[r2SCAN meta-GGA] BaMo6O12 (space group R-3): net magnetic moment μ = 0.00 μB per atom
[r²SCAN+rVV10] Ba2Ge4Se7Te3 (space group Ima2): net magnetic moment μ = 0.00 μB per atom
[r²SCAN+rVV10] CuRbS3Te (space group P21/c): net magnetic moment μ = 0.00 μB per atom
[r2SCAN meta-GGA] TaNbNi4Zn2 (space group P4/mmm): net magnetic moment μ = 0.00 μB per atom
[r²SCAN+U] CuO2Y (space group P-6m2): net magnetic moment μ = 0.00 μB per atom
[r2SCAN meta-GGA] B2HfO6Pb (space group R-3): net magnetic moment μ = 0.00 μB per atom
[DFT (PBEsol)] Ba4ScO4 (space group I4/m): net magnetic moment μ = 0.00 μB per atom
[r2SCAN meta-GGA] Al2CaO4 (space group P63mc): net magnetic moment μ = 0.00 μB per atom
[r2SCAN meta-GGA] B3NaSe5 (space group Pna21): net magnetic moment μ = 0.00 μB per atom
[r2SCAN meta-GGA] Be7N6Si (space group P42/nnm): net magnetic moment μ = 0.00 μB per atom
[r2SCAN meta-GGA] HgOs5Ti6 (space group P4/mmm): net magnetic moment μ = 0.00 μB per atom
[r2SCAN meta-GGA] CuLi2Si (space group F-43m): net magnetic moment μ = 0.00 μB per atom
[r2SCAN meta-GGA] Ag6GeSi2O9 (space group P212121): net magnetic moment μ = 0.00 μB per atom
[r2SCAN meta-GGA] Cs2HfNi3Te6 (space group R-3m): net magnetic moment μ = 0.00 μB per atom
[r²SCAN+U] GaVO3 (space group P-1): net magnetic moment μ = 0.00 μB per atom
[HSE06 hybrid DFT] Mg3N2 (space group Ia-3): net magnetic moment μ = 0.00 μB per atom
[r²SCAN+rVV10] As2SSe2 (space group P21/c): net magnetic moment μ = 0.00 μB per atom
[r2SCAN meta-GGA] CuInP4 (space group F222): net magnetic moment μ = 0.00 μB per atom
[r2SCAN meta-GGA] Lu5YN6 (space group C2/m): net magnetic moment μ = 0.00 μB per atom
[r²SCAN+rVV10] CdI2-type HfS2: net magnetic moment μ = 0.00 μB per atom
[r2SCAN meta-GGA] Ga4N3O (space group P-43m): net magnetic moment μ = 0.00 μB per atom
[r²SCAN+rVV10] 4H-Se2Sn (space group P63mc): net magnetic moment μ = 0.00 μB per atom
[r²SCAN+rVV10] half-Heusler FeTeZr: net magnetic moment μ = 0.00 μB per atom
[r²SCAN+rVV10] CdCu4P16Zn (space group P-1): net magnetic moment μ = 0.00 μB per atom
[HSE06 hybrid DFT] BiCs8O12Pb6Tl (space group P1): net magnetic moment μ = 0.00 μB per atom
[HSE06+D3] AsIn2SbSr (space group P-3m1): net magnetic moment μ = 0.00 μB per atom
[r2SCAN meta-GGA] NaBiTe2 (space group Fd-3m): net magnetic moment μ = 0.00 μB per atom
[r²SCAN+rVV10] Be2BrCl2CsI3Li (space group P1): net magnetic moment μ = 0.00 μB per atom
[r²SCAN+rVV10] In4P2SeTe2 (space group Imm2): net magnetic moment μ = 0.00 μB per atom
[r²SCAN+rVV10] AsBaHgRb (space group F-43m): net magnetic moment μ = 0.00 μB per atom
[MS2] CaDyTiNbO4N2 (space group P21) (remark: 4f moments left out): net magnetic moment μ = 0.00 μB per atom
[HSE06 hybrid DFT] B3Ba4C9Mg2N9O15 (space group R3): net magnetic moment μ = 0.00 μB per atom